Computed values

BiMgAu [P3m1, No. 156] | PBEsol | average DOS within approximately ±0.2 eV of the Fermi level: 0.383 states/eV per atom | mean Fermi speed: 8.437 10⁵ m/s